Sn$_2$GeC$_3$Si$_4$ (Cm) | PBEsol | density of states N(E) averaged over approximately E$_F$ ± 0.4 eV: 0.200 states/eV per atom
Mg$_2$SiGeO$_6$ (Cm) | HSE06@PBE | computed widest gap in the density of states around E$_F$: 4.959 eV | computed gap between the highest occupied and lowest unoccupied levels: 4.959 eV